Calculated properties

the study of adsorption in HSE06+D4 (starting from r2SCAN's structures) predicts that Mg$_4$NiSn(011) (space group Immm) has an adsorption energy of OH by HSE06+D4 of -1.74 eV.